DFT results

the SiCl(CH3)2 adsorbate on Ru(0001) was studied in rev-vdW-DF2 (remark: this method missed its lab check), where its formation energy (gas-phase reference states: CH4, SiH4, HCl, H2) equals -2.09 eV. a short-circuited Rh(110)/Hf0.5Zr0.5O2(001)/Rh(110) capacitor with a polar Pca2_1 film (8 cation planes thick, ordered alloy, fcc Rh strained to fit the film, abrupt single-domain model, polarization counted from cubic fluorite, polarized from bottom to top, with one O moved from the film's outermost layer into the electrode at the bottom interface, one per 79 Å², neutral cell) was studied in r2SCAN+rVV10 (remark: not checked against measurements; the moved atom left the layer that it was put in; an unfinished lab check has two electrodes in the wrong order), where its energy to transfer that O atom into the electrode equals 2.36 eV. Substitutional hydrogen on the arsenic site (HAs) in zinc-blende GaAs (defect charge +2, H in a relaxed off-site position, scattering by free carriers excluded, 1e20 defects per cm³) was studied in HSE06 (partly with r2SCAN force constants) + T-matrix and Boltzmann transport (remark: the same calculation in r2SCAN missed its lab check on dopants that give free carriers; the defect's scattering is probably a little low; rough, as an atom is too loosely held to be harmonic), where its mean inverse phonon lifetime at 0.5 THz from defect-induced force-constant changes alone equals 0.50 ns⁻¹, its mean inverse phonon lifetime at 1 THz from defect-induced force-constant changes alone equals 53 ns⁻¹, its mean inverse phonon lifetime at 1.5 THz from defect-induced force-constant changes alone equals 44 ns⁻¹, its mean inverse phonon lifetime at 2 THz from defect-induced force-constant changes alone equals 110 ns⁻¹, its mean inverse phonon lifetime at 3 THz from defect-induced force-constant changes alone equals 88 ns⁻¹ and its mean inverse phonon lifetime at 4 THz from defect-induced force-constant changes alone equals 34 ns⁻¹. Within r2SCAN meta-GGA, a Zn atom (neighbours O at 1.91, 1.97, 2.04 and 2.12 Å; nearest metal Ga at 3.00 Å; 7.98 Å from the defect) at an O vacancy holding one H (charge 0; as H on metal; the missing O was bonded to 3 In and 1 Zn; nearest metals In at 2.1 Å, Zn at 2.3 Å, In at 2.5 Å, In at 2.8 Å and Ga at 3.0 Å) in InGaZnO4 in the amorphous phase (remark: a learned potential made the glass; this form is never the stable one in HSE06) is found to have an atomic s spin population ρs in the PAW sphere of 0.005 electrons, an atomic p spin population (PAW sphere) of 0.005 electrons and an on-site d spin population (PAW sphere) of 0.002 electrons. the cyclo[CH(O)CHCHCHCHCH] surface species on rhodium (111) was studied in optB88-vdW//rev-vdW-DF2 (remark: the same calculation in rev-vdW-DF2 missed its lab check), where its E_form (ref. H2O(g), CH4(g), H2(g)) equals 5.21 eV. Within HSE06 hybrid DFT, substitutional oxygen on the antimony site (OSb) in cubic GaSb (remark: an unsure finite-size correction; spin-orbit coupling matters here, and is left out; this method missed its lab check) is found to have a charge-state transition level (+/−) referenced to the VBM of 0.33 eV and a charge-state transition level (+/−) under the CBM of 0.55 eV. The reaction NH3(g) → NH2* + H* (dissociative adsorption) at neighbouring atoms of two dimers in one row (bare Si and bare Si) on clean Si(001)-(2×1) (2.36 nm² slab cell) was studied in r2SCAN+rVV10 (remark: the path was followed in a higher electronic state), where its zero-point correction to ΔE_rxn, from the separated reactants to the product equals -0.01 eV. Interstitial ruthenium (Ru_{i}) in sapphire (Al2O3) (net magnetization 1 μB (q = +1), 2 μB (q = 0)) was studied in HISS + one-dimensional multiphonon theory with HSE06 coupling (remark: the spin is unsure; near or past the s-wave limit, so it only shows fast capture; such values missed their lab check badly, and real capture can be far faster), where its σn(T = 300 K) for direct multiphonon capture of an electron at a defect of charge +1 equals 4.9e-14 cm². Within G₀W₀@r2SCAN + r2SCAN relaxation energies, substitutional lithium on the silicon site (LiSi) in α-Si3N4 in P31c (6c Wyckoff site, 4 N neighbors, mean distance 1.74 Å) (remark: the host's gap may be too narrow; not converged with the cell's size; not checked against measurements) is found to have a charge-state transition level (0/−) referenced to the VBM of 1.00 eV. the reaction of F⁻ with the GeH2(GeH3)–H cluster model of Ge that breaks the Ge–H bond in water (reactants plus 3 explicit H2O, etchant conc. 1 M, direct non-adduct route) was studied in DLPNO-CCSD(T)/CBS//B3LYP-D4 plus ωB97M-V/SMD solvation (remark: this method missed its lab check), where its G_rel of the reactant complex (RC) at 25 °C, with the infinitely separated reactants set to zero equals 34.8 kJ/mol, its free energy barrier measured from the isolated reactants at 25 °C for forming Ge–F and breaking Ge–H with H transfer equals 191.7 kJ/mol and its ΔG of the product complex vs. separated reactants (25 °C) equals 67.1 kJ/mol. Al(acac)(CH3)2 on the Mo(321) surface (acac: acetylacetonate) was studied in rev-vdW-DF2 (remark: some starts fell apart, so it may be short-lived), where its change in zero-point energy upon adsorption equals -0.05 eV, its Bader net charge Q_ads equals -1.06 e, its change in work function due to adsorption of one adsorbate per 1.67 nm² equals -0.42 eV and its highest harmonic wavenumber of the adsorbate equals 3068 cm^-1. A Mo atom (in F5Mo; bonded to 5 F, and to 2 O of the surface) of reacted MoF6 (split into F5Mo (on Hf and O) and F (on Hf)) on clean m-HfO2(-111) (areal coverage of 0.76 per square nanometer) was studied in r2SCAN+rVV10 (remark: other products may be lower), where its d_min(Mo–F) equals 1.83 Å, its longest Mo–F bond length equals 2.06 Å, its shortest Mo–O bond length to the surface equals 1.80 Å, its maximum Mo–O bond distance to the substrate equals 2.25 Å and its height along the surface normal, measured from the adsorbate-free slab's topmost heavy atom equals 1.5 Å.